Computed values

- hexagonal BGe2Ru3Sc3 (space group P-62m, hexagonal): r²SCAN real part ε1 of the complex permittivity for 633 nm light 3.9, imaginary permittivity ε″ at 633 nm 24